Compound, Symmetry, System, Method, Remark, Ionization potential (IP) [eV], lab value
Ti2VO5 (100), C2/c, "outermost layer O, subsurface Ti, from the bulk band edges", HSE06, -, 4.88, -
Y3CuSnS7 (10-10), P63, "outermost layer S, subsurface S and Y, from the bulk band edges", HSE06, -, 6.20, -
K2NiF4-type SrLaCoO4 (110), I4mm, "outermost layer half a layer of O, subsurface SrLaCoO2, from the bulk band edges", HSE06, -, 6.43, -
Na2MgCl4 (010), Pbam, "outermost layer Na, subsurface Cl, from the bulk band edges", r2SCAN, -, 7.73, -
ErSF (001), P4/nmm, "outermost layer S, subsurface Er, from the bulk band edges", HSE06, 4f levels left out, 7.26, -
Ga2Al4O9 (10-11), P-3c1, "outermost layer 3 O, subsurface GaAl2, from the bulk band edges", r2SCAN, -, 8.51, -
α-magnesium dihydride (101), P42/mnm, "outermost layer H, subsurface Mg, from the bulk band edges", r2SCAN, -, 6.43, -
Zn2MoO4(TeO3), P21, "(101) slab, outermost layer O, subsurface OTe, MoO, 2 O, ZnO2 and Zn, from the bulk band edges", HSE06, -, 8.43, -
type-I clathrate Si, Pm-3n, "(110) surface, ending in Si over Si and 2 Si, from the bulk band edges", HSE06, -, 5.90, "Si (Fd-3m): ionisation energy = 5.3 eV (single crystal, (110) face, clean reconstructed surface)"
K2SnBr6 (potassium hexabromostannate(IV)), P4/mnc, "(100) slab, outermost layer half a layer of Br, subsurface half a layer of Br and K2SnBr2, from the bulk band edges", HSE06, -, 7.63, -
Ag2TeSeS2 (010), Cc, "outermost layer S, subsurface Ag, from the bulk band edges", r2SCAN+rVV10, -, 5.86, -
Ga2GeO4 (120), Ama2, "outermost layer half a layer of O, subsurface O and Ga, from the bulk band edges", r2SCAN, -, 6.85, -
MnAlF5, Cmcm, "(001) surface, ending in half a plane of AlF over 2 F, from the bulk band edges", r2SCAN+U, -, 9.01, -
zircon-type lutetium orthoarsenate (110), -, "outermost layer 2 O, subsurface LuAs, from the bulk band edges", r2SCAN, -, 8.56, -
Mg2CdZnSe4 (110), I-42m, "outermost layer CdZnSe2, subsurface Se, from the bulk band edges", r2SCAN+rVV10, -, 6.50, -
Cs2In2(Te4O10)(TeO3)2 (010), P-1, "outermost layer Te, subsurface O, from the bulk band edges", r2SCAN, -, 5.86, -
Ca3SiN3F, C2/c, "(001) surface, ending in CaF over N, from the bulk band edges", HSE06, "The ionisation energy lies outside the usual range, so it may be wrong", 1.85, -
CsAgO (101), I4/mmm, "outermost layer half a layer of Cs, subsurface O, from the bulk band edges", r2SCAN+rVV10, -, 2.76, -
Ag2HgGeS4 (010), Pc, "outermost layer 2 S, subsurface AgHg, from the bulk band edges", HSE06, -, 6.39, -
MgZn7O8, P3m1, "(21-30) surface, ending in MgZnO2 over Zn2O2, from the bulk band edges", HSE06, -, 6.82, -
MnPt3O8 (0001), R-3m, "outermost layer 4 O, subsurface MnPt3, from the bulk band edges", HSE06, -, 8.41, -
Ba2Ga2SiO7 (100), P21, "outermost layer half a layer of Ba, subsurface O, from the bulk band edges", r2SCAN, -, 2.87, -
GaVO4 (gallium orthovanadate), C2/m, "(100) slab, outermost layer O, subsurface V, from the bulk band edges", r2SCAN, -, 9.32, -
magnesium aluminium oxide spinel (110), -, "outermost layer half a layer of Al, subsurface O, from the bulk band edges", r2SCAN, -, 7.28, -
Li3As, P63/mmc, "(0001) surface, ending in Li over LiAs, from the bulk band edges", r2SCAN, -, 3.08, -
CsGdS2, R-3m, "(10-11) surface, ending in half a plane of Cs over S, from the bulk band edges", r2SCAN+rVV10, -, 4.26, -
Cu2GaBS4 (101), I-4, "outermost layer S, subsurface B, S and Ga, from the bulk band edges", r2SCAN, -, 5.66, -
Cu4SnP10 (01-12), R3m, "outermost layer half a layer of CuP2, subsurface Sn, from the bulk band edges", HSE06, -, 5.39, -
Ag2Al2TeSe3 (110), C2, "outermost layer Ag, subsurface Se, from the bulk band edges", r2SCAN+rVV10, -, 5.74, -
BiAlS3 (10-1), P21/c, "outermost layer S, subsurface S and S, from the bulk band edges", HSE06, -, 6.77, -
double perovskite Ba2CoMoO6 (100), -, "outermost layer CoMoO4, subsurface O, from the bulk band edges", r2SCAN+U, -, 6.30, -
monoclinic Y4Al2O9 (110), -, "outermost layer O (out of 3 O), subsurface Y, 2 O (out of 3 O) and O, from the bulk band edges", HSE06, -, 6.95, -